First-principles data

[r2SCAN+rVV10] Sn_4 cluster supported on a MoSe2 monolayer, lowest heaped or upright form (remark: the heaped form may be barely stable, or a saddle): r_min(Sn-Sn) within the cluster = 2.70 Å, d_min(Se_surf) = 2.68 Å, Bader charge transfer from the cluster to the support (positive when the cluster loses electrons) = 0.47 e, μ_spin(cluster), Hirshfeld = 0.0 Bohr magnetons, adhesion energy from a single-point free-cluster reference at the supported geometry (positive if bound) = 1.52 eV
[r2SCAN+rVV10] Sn cluster with 6 atoms on Ir(111), lowest flat-lying form: r_min(Sn-Sn) within the cluster = 3.07 Å, d_min(Ir_surf) = 2.61 Å, Bader charge transfer from the cluster to the support (positive when the cluster loses electrons) = 3.14 e, μ_spin(cluster), Hirshfeld = 0.0 Bohr magnetons, adhesion energy from a single-point free-cluster reference at the supported geometry (positive if bound) = 19.60 eV